Task: estimate the DFT (r2SCAN) result for CeNi2P2 (I4/mmm).
Answer: volume 14.4 Å3/atom